Computed values

Task: estimate the RPBE-D3//r²SCAN+rVV10 result for SiH2 on mono-Cl-terminated Si(100)-(2×1), both dimer atoms carrying one Cl each (coverage 0.85 per nm², reacted: SiH2Cl (with Cl from the surface, on Si)) (remark: not checked against measurements; other products may be lower).
Answer: reactive adsorption energy from the gas (negative if exothermic) -2.65 eV

Task: estimate the RPBE-D3//r²SCAN+rVV10 result for CO2 adsorbed on α-cristobalite SiO2(101) with 4.9 Si-CH3 per nm² (coverage 0.61 per nm², reacted: C2H3O2 (with CH3 from the surface, on Si)) (remark: not checked against measurements; other products may be lower).
Answer: reactive adsorption energy from the gas (negative if exothermic) -0.50 eV

Q: What does HSE06-D3//r²SCAN+rVV10 give for ClF3 on the (001) face of fluorinated monoclinic HfO2 with 7.6 bridging F/nm² (coverage 0.95 per nm², reacted: split into F2Cl (on O) and F (on Hf), 1 Cl-F bond opened) (remark: not checked against measurements; one of several forms of this termination; the surface is metastable, as it has a lower form; other products may be lower)?
A: The reactive adsorption energy from the gas (negative if exothermic) is -1.63 eV.

Q: What does rev-vdW-DF2//r²SCAN+rVV10 give for adsorption structure of BCl3 on bare, non-hydroxylated α-Al2O3(0001) (coverage 0.73 per nm², reacted: split into BCl2 (on Al and O) and Cl (on Al), 1 B-Cl bond opened) (remark: not checked against measurements; other products may be lower)?
A: The reactive adsorption energy from the gas (negative if exothermic) is -2.77 eV.

Task: estimate the r²SCAN+rVV10 result for SiH4 on hydroxylated wurtzite-phase ZnO(0001) carrying 5.6 μ-OH groups per nm² (coverage 0.92 per nm², reacted: split into SiH3 (on O) and H (on Zn), 1 Si-H bond opened) (remark: not checked against measurements; the slab has an unscreened polarization field; other products may be lower).
Answer: reactive adsorption energy from the gas (negative if exothermic) -1.35 eV

Q: What does rev-vdW-DF2//r²SCAN+rVV10 give for MeOH adsorbed on bare β-Si3N4(0001) (coverage 0.67 per nm², reacted: split into CH3O (on Si) and H (on N), 1 O-H bond opened) (remark: not checked against measurements; the surface is metastable, as it has a lower form)?
A: The reactive adsorption energy from the gas (negative if exothermic) is -3.69 eV.

Task: estimate the rev-vdW-DF2//r²SCAN+rVV10 result for AlMe3 adsorbed on fluorinated bixbyite In2O3(111), with 3.4 bridging F per nm² (coverage 0.56 per nm², reacted: split into AlC2H6 (on F) and CH3 (on O), 1 Al-C bond opened) (remark: not checked against measurements; electrons probably enter the slab's conduction band, so it's sensitive to the cell and method; counts from the monomer, though the vapour can be largely dimers; other products may be lower).
Answer: reactive adsorption energy from the gas (negative if exothermic) -2.78 eV

Q: What does r²SCAN+rVV10 give for AlCl3 on GaN(10-10) capped by one F per surface Ga and one H per surface N (coverage 1.01 per nm², reacted: split into AlFCl2 (with F from the surface, on F) and Cl (on Ga), 1 Al-Cl bond opened) (remark: not checked against measurements; counts from the monomer, though the vapour can be largely dimers; other products may be lower)?
A: The reactive adsorption energy from the gas (negative if exothermic) is -2.37 eV.

Task: estimate the RPBE-D3//r²SCAN+rVV10 result for O2 adsorbate on dimerized Si0.5Ge0.5(100), 2×1 reconstruction, every dimer atom carrying exactly one Cl (coverage 0.82 per nm², reacted: split into 2 × O (on Si), 1 O-O bond opened) (remark: not checked against measurements; one random arrangement of the alloy; other products may be lower).
Answer: reactive adsorption energy from the gas (negative if exothermic) -6.33 eV

Task: estimate the rev-vdW-DF2 result for HNMe2 adsorbed on bare TiN(111), ending in Ti (coverage 1.08 per nm², reacted: split into C2H4N (on Ti) and 3 × H (on Ti), 2 C-H and 1 N-H bonds opened) (remark: the same calculation in r2SCAN+rVV10 missed its lab check; other products may be lower).
Answer: reactive adsorption energy from the gas (negative if exothermic) -5.32 eV

Q: What does RPBE-D3//r²SCAN+rVV10 give for Hf(NMe2)4 adsorbed on hydroxylated β-Ga2O3(010), with 5.8 terminal OH and 5.8 bridging OH per nm² (coverage 0.73 per nm², reacted: HfC8H26N4 (with H2 from the surface, on O)) (remark: not checked against measurements; other products may be lower)?
A: The reactive adsorption energy from the gas (negative if exothermic) is -2.96 eV.

Task: estimate the RPBE result for clean c-TaN(100) substrate, distorted, after HBr adsorption (coverage 0.65 per nm², reacted: split into Br (on Ta) and H (on Ta), 1 Br-H bond opened) (remark: the same calculation in r2SCAN+rVV10 missed its lab check; the thin slab distorts; the surface is metastable, as it has a lower form).
Answer: reactive adsorption energy from the gas (negative if exothermic) -2.19 eV

Task: estimate the vdW-DF2 result for MeSO3H adsorbed on Mo(110), with half a layer of O in threefold hollows (2×1) (coverage 0.89 per nm², reacted: split into CH3SO3 (on Mo) and H (on O), 1 O-H bond opened) (remark: not checked against measurements; other products may be lower).
Answer: reactive adsorption energy from the gas (negative if exothermic) -1.44 eV

Task: estimate the ωB97M-V//r²SCAN+rVV10 result for SiF4 on chlorinated r-TiO2(110) with terminal and bridging Cl densities of 2.6 and 2.6 nm⁻² (coverage 0.87 per nm², reacted: split into SiF3 (on O) and F (on Ti), 1 Si-F bond opened) (remark: not checked against measurements; depends on the slab's thickness; other products may be lower).
Answer: reactive adsorption energy from the gas (negative if exothermic) -0.82 eV

Q: What does r²SCAN+rVV10 give for SnH4 adsorbed on bare Cu(111) (coverage 1.14 per nm², reacted: split into SnH2 (on Cu) and 2 × H (on Cu), 2 Sn-H bonds opened) (remark: this method missed its lab check)?
A: The reactive adsorption energy from the gas (negative if exothermic) is -1.96 eV.